First-principles data

Task: estimate the rVV10 result for Ti substituting for Al in AgAlTe2 (I-42d) (25% Ti) (remark: doubtful).
Answer: computed maximum gap around the Fermi energy 0.620 eV
Measurements on undoped AgAlTe2 (chalcopyrite, I-42d) find a band gap of 2.35 eV.

Q: What does HSE give for the Bi_Ga defect in delafossite CuGaO2 (R-3m) (Bi doping level: 14.3%)?
A: The lattice constant a is 3.077 Å, the cell parameter along the c axis is 17.19 Å, the mean dopant–neighbour distance over the 6 closest atoms is 2.301 Å and the volume change per atom is 6.989 %.

Task: estimate the LDA result for Al3InSe4 (Cm).
Answer: CBM effective mass 0.38 m0

Task: estimate the GGA-PBEsol result for the neutral He_i defect in Sr5InGa5 (P-6m2) (supercell of 33 atoms).
Answer: density of states N(E) averaged over approximately E_F ± 0.4 eV 0.525 states/eV per atom